A silicon atom occupying a magnesium lattice site (SiMg) in NiAs-type MgTe (4.17% Si) was studied in HISS, where its calculated width of the largest electronic gap close to E_F equals 1.741 eV and its calculated energy gap between occupied and unoccupied states equals 1.741 eV. Experiment gives undoped MgTe (phase not stated) a band gap of 3.49 eV.
Within HSE06+D3(BJ), a neutral selenium-site vacancy (VSe) (site 1 of 3) in In4Ga2Te3Se3 in No. 156 (36-atom cell) is found to have a calculated width of the largest electronic gap close to E_F of 0.572 eV and a calculated energy gap between occupied and unoccupied states of 0.572 eV.